Simulation summary

| compound | case | method | remark | result |
|---|---|---|---|---|
| the reaction Ni(acac)2* → Ni(acac)* + acac* on Ni/Si-terminated NiSi(111) precovered with 7.8 Ni per nm² | 1.54 nm² cell, acac: acetylacetonate | RPBE//rev-vdW-DF2 | the surface itself rearranges; DFT didn't follow the whole path; the clean surface's value is doubtful; it binds differently on the clean surface | coverage-induced shift of the transition-state energy from its clean-surface value, both relative to the gas phase 0.01 eV |
| normal-density amorphous SiO2 generated by bond switching | one Cl2 molecule, at one cell's bottleneck, in a ring of 8 Si and 8 O atoms, centred 2.34 Å from the nearest atom of the undisturbed glass, closest contact Cl to O 2.75 Å | transition-state theory on r2SCAN+rVV10 | not checked against measurements; the glass is a bond-switching model; uncertain by an order of magnitude or more; a real film may be far more permeable | log₁₀[P/(mol m⁻¹ s⁻¹ Pa⁻¹)] (that cell, dilute gas, 200 °C) -23.0; log₁₀[P/(mol m⁻¹ s⁻¹ Pa⁻¹)] (that cell, dilute gas, 400 °C) -20.8; log₁₀[P/(mol m⁻¹ s⁻¹ Pa⁻¹)] (that cell, dilute gas, 900 °C) -18.5 |
| cubic In2O3 (space group Ia-3) in which Cl replaces 1.04% of the O atoms (4.8×10²⁰ cm⁻³) | periodic array of neutral dopants, at the undoped r2SCAN lattice, no spin-orbit coupling | LAK on r2SCAN geometries | not checked against measurements | height of the Fermi level above the conduction band bottom in the undoped crystal with the same free-electron density and a uniform neutralising background 0.814 eV |
| diamond(100)-(2×1), with one F on each dimer atom | etch step (*C)2CF2 + H(g) → (*C)CHF2 + *C• (H• breaking the C-C back bond; once the site has reacted with 1 F2), 1.01 nm² cell | transition-state theory on ωB97M-V//r2SCAN+rVV10 | r2SCAN+rVV10 missed its lab check on barriers; semilocal DFT tends to lower or remove radicals' barriers | log10 of the rate of passing over the activation barrier in s⁻¹ per available site, gas reactant at 1 Torr, 25 °C -26.1; log10 of the rate of passing over the activation barrier in s⁻¹ per available site, gas reactant at 1 Torr, 250 °C -12.8; log10 of the rate of passing over the activation barrier in s⁻¹ per available site, gas reactant at 1 Torr, 600 °C -5.8 |
| aq. reaction forming ZrF2(OH)(OOH) plus Zr(OH)4 from H2O2 plus Zr(OH)3(OZrF2(OH)) | undissociated molecules at 1 mol/L in pure water, no explicit solvent | DLPNO-CCSD(T)/CBS//B3LYP-D4 plus ωB97M-V/SMD solvation | checked against only a few measurements | G(products) − G(reactants) at 25 °C 5.5 kJ mol⁻¹ |
| hexagonal BN | vacancy–nitrogen defect pair (V_B–N_B), at the measured lattice, charge +1, spin 1, about C2v symmetry, nucleus: B with 3 N at 1.43 to 1.46 Å, 2.37 Å from the atom with the most spin, mean of 2 alike | r2SCAN on HSE06 geometries | - | nuclear quadrupole coupling constant of ¹¹B 3.44 MHz; Voronoi atomic spin population ρ 0.042 electrons |
| a single Ir adatom on monolayer MoS2 | - | transition-state theory on rev-vdW-DF2 | the same calculation in r2SCAN+rVV10 missed its lab check on barriers; the prefactor is assumed, and may be tenfold off | Γ_hop per path in the easiest direction at 25 °C 8.1e-06 s⁻¹; Γ_hop per path in the easiest direction at 100 °C 0.040 s⁻¹; Γ_hop per path in the easiest direction at 250 °C 700 s⁻¹; Γ_hop per path in the easiest direction at 400 °C 170000 s⁻¹ |
| (111) face of bare iridium | ordered monolayer of the alkyne C20H38 (R-C≡CH → RCC* + ½ H2, R = octadecyl), 4.49 molecules per nm², 2 per cell | rev-vdW-DF2 | this kind of calculation missed its lab check; such changes were mostly too negative | work function change upon coating -2.22 eV |